When the reaction Ru(tmm)(CO)3 → C7H5O3Ru* + H* (by C-H scission; Ru(tmm)(CO)3 = tricarbonyl(trimethylenemethane)ruthenium) at a full inhibitor layer of acetic acid (bound by AcOH → C2H3O2* + ½ H2; 6.8 per nm²), less one molecule per cell, on bare Co(0001) (1.47 nm² cell, gas at 10 Pa) is calculated with transition-state theory on r2SCAN+rVV10 (remark: not checked against measurements; an unconfirmed saddle; the inhibitors move aside, over an unknown barrier; the top may be a constrained point on the way into the layer; with estimated vibrations), the Arrhenius activation energy of the reaction from the adsorbed state (250 °C) is 1.09 eV, the log10 of the prefactor of the reaction from the adsorbed state in s⁻¹ (250 °C) is 12.2, the log10 of the rate constant of the reaction from the adsorbed state in s⁻¹ (250 °C) is 1.7, the log10 of the reverse rate constant in s⁻¹ (250 °C) is 9.0 and the log10 of the reaction probability per collision (250 °C) is -12.1.
We ran transition-state theory on ωB97M-V//r2SCAN+rVV10 on the reaction O-H* + HfCl4 → O-HfCl3* + HCl at a full inhibitor layer of dichlorodimethylsilane (bound by SiMe2Cl2 + H* → SiC2H6Cl* + HCl; 2.8 per nm²), less one molecule per cell, on a-SiO$_{2}$ with an OH site density of 4.1 sites/nm² (10 Pa gas pressure, 1.45 nm² cell) (remark: not checked against measurements; one patch of a glass that a learned potential made; the slab has a lower form; with estimated vibrations) and found that its Arrhenius activation energy of the reaction from the adsorbed state (250 °C) is 0.78 eV, its log10 of the rate constant of the reaction from the adsorbed state in s⁻¹ (250 °C) is 5.6, its log10 of the reverse rate constant in s⁻¹ (250 °C) is 10.9 and its log10 of the reaction probability per collision (250 °C) is -2.4.